1. Mo_2 on TiN(111) with the next N plane completely substituted by O, lowest form found, unreacted with the surface: RPBE (remark: the same calculation in r2SCAN+rVV10 missed its lab check; an idealized termination) binding energy per atom against isolated adatoms (positive if bound) 0.13 eV, energy to detach one atom as an isolated adatom 0.26 eV, energy per atom relative to the bulk metal 3.01 eV, binding energy per atom against free atoms (positive if bound) 2.64 eV
2. a 4-atom Rh cluster on β-Si3N4(10-10) with 4.5 NH2 and 4.5 NH per nm², lowest form found, unreacted with the surface: r²SCAN+rVV10 (remark: this method missed its lab check; an atom lies within the surface; may include a change of the surface itself) binding energy per atom against isolated adatoms (positive if bound) 1.27 eV
3. 6-atom In cluster on α-SiO2(101) (cristobalite) with a surface F density of 4.9 nm⁻², lowest form found, unreacted with the surface: rev-vdW-DF2 (remark: the same calculation in r2SCAN+rVV10 missed its lab check) binding energy per atom against isolated adatoms (positive if bound) 1.31 eV, energy to detach one atom as an isolated adatom 2.11 eV, binding energy per atom against free atoms (positive if bound) 1.58 eV, energy to split into adsorbed clusters of 4 and 2 atoms 2.54 eV
4. Au_6/θ-TaN(0001)-Ta (clean surface, Ta-terminated), lowest form found, unreacted with the surface: PBEsol (remark: the same calculation in r2SCAN+rVV10 missed its lab check; a larger cell may hold a lower, longer shape) binding energy per atom against isolated adatoms (positive if bound) 0.00 eV, energy to detach one atom as an isolated adatom 0.01 eV, energy per atom relative to the bulk metal -0.87 eV, binding energy per atom against free atoms (positive if bound) 4.61 eV, energy to split into adsorbed clusters of 4 and 2 atoms 0.06 eV, energy to split into adsorbed clusters of 3 and 3 atoms 0.02 eV
5. Ta6 cluster on defective freestanding 1L-MoS2, with 1 of every 16 top-face S atoms missing, lowest form found, unreacted with the surface: rev-vdW-DF2 (remark: the same calculation in r2SCAN+rVV10 missed its lab check; each separated part has a vacancy of its own; rests on an intact structure that is metastable against reacting with the surface) binding energy per atom against isolated adatoms (positive if bound) 0.03 eV, energy to detach one atom as an isolated adatom 0.90 eV, energy to split into adsorbed clusters of 4 and 2 atoms 1.72 eV, energy to split into adsorbed clusters of 3 and 3 atoms 2.17 eV
6. a 6-atom Cu cluster on Si(100)-(2×1), with one OH and one H on each dimer, and every OH on the same side of the row, lowest form found, unreacted with the surface: r²SCAN+rVV10 (remark: this method missed its lab check; an atom lies within the surface; includes the cost of raising sunken adatoms to the surface; rests on an intact structure that is metastable against reacting with the surface) binding energy per atom against isolated adatoms (positive if bound) 0.60 eV, energy to detach one atom as an isolated adatom 0.82 eV
7. Mo_5 on clean RuAl(110), lowest form found, unreacted with the surface: PBEsol (remark: the same calculation in r2SCAN+rVV10 missed its lab check) binding energy per atom against isolated adatoms (positive if bound) 0.36 eV, energy to detach one atom as an isolated adatom 0.81 eV, energy per atom relative to the bulk metal 1.07 eV, binding energy per atom against free atoms (positive if bound) 6.05 eV, energy to split into adsorbed clusters of 3 and 2 atoms 1.28 eV
8. Mo_4 cluster on fluorinated α-Al2O3(0001) (15.3 bridging F/nm²), lowest form found, unreacted with the surface: rev-vdW-DF2 (remark: the same calculation in r2SCAN+rVV10 missed its lab check) binding energy per atom against isolated adatoms (positive if bound) 2.82 eV, energy to detach one atom as an isolated adatom 4.31 eV, energy per atom relative to the bulk metal 3.79 eV, binding energy per atom against free atoms (positive if bound) 2.97 eV, energy to split into adsorbed clusters of 2 and 2 atoms 2.47 eV